First-principles data

When an unsupported (111) film with a thickness of 1.15 nm, made of cubic Al in Fm-3m (5 layers of atoms, upper face decorated with ordered hydrogen adatoms at an areal density of 7.3 nm⁻²) is calculated with RPBE on rescaled r²SCAN geometries (remark: not checked against measurements), the adsorption energy per H atom (against ½ H2, negative if bound, without zero-point energy) is 0.36 eV.

When Sc-doped, O-deficient tetragonal Hf₀.₅Zr₀.₅O₂ (P42/nmc) with Sc on 6.25% of cation sites and compensating vacancies on 1.56% of O sites (film constrained in plane to the (111) net of the polar phase, biaxially strained by -2%, own lowest-energy orientation, alloy modeled by one Hf₁₅Zr₁₅Sc₂O₆₃ SQS) is calculated with DFT (r2SCAN) (remark: not checked against measurements; the tetragonal cell is distorted, and is tetragonal only on average), the shortest edge of the pseudocubic cell is 5.094 Å, the middle edge of the pseudocubic cell is 5.098 Å and the longest edge of the pseudocubic cell is 5.241 Å.

We ran HSE06 on r²SCAN+rVV10 geometries on tetragonal Hf₀.₅Zr₀.₅O₂ in P42/nmc with Y at 6.25% and Sc at 6.25% of the cation sites and O vacancies at 3.12% of the O sites for charge neutrality (σ = 0, single SQS configuration, Hf₁₄Zr₁₄Y₂Sc₂O₆₂) (remark: not checked against measurements; the polar phase is strongly distorted) and found that its highest filled level relative to the polar Pca21 phase's (aligned at the anions) is -0.05 eV and its lowest empty level relative to the polar Pca21 phase's (aligned at the anions) is 0.17 eV.

We ran r²SCAN+rVV10 on AlMe2(OiPr) adsorbed on bare Ir(111) (coverage 0.98 per nm², intact) (remark: this method missed its lab check; partly dissociated, with a bond stretched by over 18%; counts from the monomer, though the vapour can be largely dimers) and found that its adsorption energy (negative if bound) is -2.92 eV.